{"formula": "amorphous InGaZnO4 with a low mass density of 4.75 g cm⁻³", "case": "O atom (bonded to 2 In and 2 Ga; 3.50 Å from the defect) at an O vacancy (charge +2; the missing O was bonded to 3 In; nearest metals In at 2.3 Å, In at 2.5 Å, In at 2.7 Å, Ga at 3.2 Å and Ga at 3.6 Å)", "xc": "DFT-r2SCAN", "remark": "not checked against measurements; a learned potential made the glass; without the cell's charged background, about 0.2 eV higher per unit of positive charge; with the core hole its sign may differ", "O 1s binding energy shift in the initial-state approximation, relative to the O mean in the pristine film [eV]": 0.41, "initial-state O 1s core-level binding energy shift relative to the same atom in the defect-free structure [eV]": 0.23}
{"formula": "polar o-Hf0.5Zr0.5O2 with 6.25% of the cations replaced by Gd and 1.56% of the O sites left vacant as compensation", "case": "(111) film at -2% biaxial strain, one quasi-random Hf15Zr15Gd2O63 cell, single domain, axis 1 the long one and 3 along the polarization as counted from fluorite", "xc": "DFT-PBEsol", "remark": "not checked against measurements", "effective piezoelectric coefficient d33,f of a clamped film along the film normal [pm/V]": -3.72}
{"formula": "bare Cu(111)", "case": "reaction CH3O3S* → CH3O2S* + O* at a full inhibitor layer of methanesulfonic acid (bound by MeSO3H → CH3SO3* + ½ H2; 5.4 per nm²), 1.48 nm² cell", "xc": "rev-vdW-DF2//r²SCAN+rVV10", "remark": "r2SCAN+rVV10 missed its lab check on layers' densities and losses; other bonds change too; the initial surface has a lower form; the products may lie far above their lowest places", "reaction energy to the adsorbed products [eV]": 0.69}
{"formula": "gas-phase reaction WOF4 → WOF3 + F", "xc": "CCSD(T)//PBE0-D3(BJ)", "Δ_rH(298 K) [kJ/mol]": 538.3}
{"formula": "MoF3 on Si-terminated tetragonal MoSi2(112)", "xc": "optB88-vdW//rev-vdW-DF2", "remark": "the same calculation in rev-vdW-DF2 missed its lab check", "energy of adsorption (negative = exothermic) [eV]": -3.44, "formation energy relative to Mo(s), HF(g) and H2(g) [eV]": -2.27}
{"formula": "amorphous SiO2 surface with an OH density of 4.1 nm⁻²", "case": "reaction [C4H9O3P]H* + Ru(EtCp)2 → [C4H9O3P]Ru(EtCp)* + EtCpH (Ru(EtCp)2 = bis(ethylcyclopentadienyl)ruthenium) at a full inhibitor layer of butylphosphonic acid (bound by BuPO3H2 + OH* → PC4H10O3* + H2O; 3.4 per nm²), 1.45 nm² cell", "xc": "ωB97M-V//r²SCAN+rVV10", "remark": "not checked against measurements; from a constrained structure, not a true saddle; one patch of a glass that a learned potential made; the slab has a lower form", "transition-state energy relative to the separated reactants [eV]": 2.12, "E_a from the adsorbed state [eV]": 3.10}
{"formula": "Si(111) surface with each topmost Si atom capped by a single CH3", "case": "etch step (*Si)3Si(CH3) + HF(g) + H2O(g) → (*Si)2SiF(CH3) + *SiH + H2O(g) (HF breaking the Si-Si back bond, with H2O as the proton's relay), 1.15 nm² cell", "xc": "HSE06-D3(BJ)//r²SCAN+rVV10 with a ωB97M-V cluster correction", "remark": "not checked against measurements", "total adsorption energy of the two co-adsorbed reactants (negative for exothermic adsorption) [eV]": -0.59, "ΔE_rxn with reactants and products at infinite separation [eV]": 0.09, "final-state energy relative to the separated reactants (products still adsorbed) [eV]": -0.11, "E_des of the gaseous product [eV]": 0.20}
{"formula": "monoclinic HfO2", "case": "(Al_Hf–F_O) defect complex, charge 0, on the O site with 3 Hf at 2.04 to 2.14 Å", "xc": "DFT-r2SCAN", "remark": "such values missed their lab check", "initial-state O 1s ΔBE referenced to the defect-free host (1 atom, distance to defect center 2.0 Å, algebraic minimum over 2 nonequivalent sites at that distance) [eV]": -0.23, "initial-state ΔE_B(O 1s) w.r.t. perfect crystal (one atom at r = 2.0 Å from defect center, higher-valued of 2 site types at this r) [eV]": -0.16, "O 1s initial-state CLS (binding-energy scale, perfect-crystal reference) of one atom at a distance of 2.3 Å from the defect centre [eV]": -0.29, "initial-state O 1s ΔBE referenced to the defect-free host (1 atom, distance to defect center 2.5 Å, algebraic minimum over 2 nonequivalent sites at that distance) [eV]": -0.58, "initial-state ΔE_B(O 1s) w.r.t. perfect crystal (one atom at r = 2.5 Å from defect center, higher-valued of 2 site types at this r) [eV]": -0.23, "O 1s initial-state CLS (binding-energy scale, perfect-crystal reference) of one atom at a distance of 3.0 Å from the defect centre [eV]": 0.01}
{"formula": "CH adsorbed on the Rh(211) surface precovered with 16.9 × 10^14 O atoms/cm²", "case": "1.07 nm² cell", "xc": "rev-vdW-DF2", "remark": "this method missed its lab check on clean surfaces; the surface itself rearranges; an adsorbed state may be short-lived; the layer has a lower arrangement that the search missed; may include a further rebuilding of the surface; the layer is metastable", "E_f (vs. CH4(g), H2(g)) [eV]": 1.44, "ΔΔE_ads vs. clean surface (positive = weaker binding) [eV]": 0.91}
{"formula": "the gas-phase reaction SiCl3(NHMe) → SiHCl3 + HN=CH2", "xc": "PBE0-D3(BJ)", "remark": "not checked against measurements", "single-step enthalpy barrier at 298 K [kJ/mol]": 325.6, "ΔS‡ (298 K, 1 bar), one step [J/(mol K)]": -16}
{"formula": "β-Si3N4", "sg": "#176", "case": "Mg_Si, charge 0, Cs symmetry, local vibrational mode: the 3rd highest of 6, mostly of atoms other than the defect's Mg, in a phonon gap", "xc": "PBEsol at r²SCAN's lattice", "remark": "its lab check passed, but had no case like this", "vibrational frequency in the harmonic approximation [cm⁻¹]": 821}
{"formula": "reaction Ru(acac)2(CO)2(g) + 2 CH3OH(g) → Ru(s) + 9/2 C2H4(g) + 3 CO2(g) + 2 HCHO(g)", "case": "acac: acetylacetonate", "xc": "rev-vdW-DF2", "remark": "this method missed its lab check, putting depositions too far uphill", "electronic energy of reaction [eV]": 4.46, "reaction free energy ΔG(T = 200 °C, p_i = 1 bar for each gas) [eV]": -0.73, "reaction free energy ΔG(T = 300 °C, p_i = 1 bar for each gas) [eV]": -1.69, "reaction free energy ΔG(T = 400 °C, p_i = 1 bar for each gas) [eV]": -2.64}
{"formula": "gas-phase ion-pair formation e⁻ + CuCp(NCMe) → Cu(NCMe)⁺ + Cp⁻ + e⁻", "case": "NCMe: acetonitrile", "xc": "B2GP-PLYP-D3(BJ)//ωB97X-D3(BJ)", "remark": "not checked against measurements", "thermochemical threshold E_th(0 K) [eV]": 7.23}
{"formula": "ordered Hf0.5Zr0.5O2", "sg": "#2", "case": "Na_Hf, an ordered alloy, in the growth that favours it most, with chemical potentials relative to the elements of -2.29 eV for Na and -9.21 eV for Hf", "xc": "r²SCAN with HSE06 band edges + a polaron self-interaction correction", "remark": "not checked against measurements", "formation energy in the -2 charge state with the Fermi level at the valence band maximum [eV]": 7.43}
{"formula": "splitting of surface-bound PH into adsorbed hydrogen and phosphorus atoms on Si-terminated NiSi2(111)", "xc": "rev-vdW-DF2", "breaking P-H bond distance at the TS [Å]": 1.73, "TS imaginary mode frequency with a frozen slab (absolute value) [cm⁻¹]": 648, "total net Bader charge of the adsorbed species in the TS geometry [e]": -0.69, "ZPE(TS) − ZPE(reactant state) [eV]": -0.09}
{"formula": "amorphous Al2O3 surface with an OH density of 7.2 nm⁻²", "case": "reaction O-H* + HfCl4 → O-HfCl3* + HCl (first ligand exchange), 1.11 nm² cell", "xc": "HSE06-D3(BJ)//r²SCAN+rVV10", "remark": "r2SCAN+rVV10 missed its lab check on barriers; one patch of a glass that a learned potential made; other bonds change too; the saddle may be that of another motion", "activation barrier from the adsorbed state [eV]": 0.84, "transition-state energy relative to the separated reactants [eV]": -1.88, "reverse reaction barrier measured from an intermediate [eV]": 0.09, "ΔE‡_overall, largest rise from any state to a subsequent one, desorption step included [eV]": 1.10}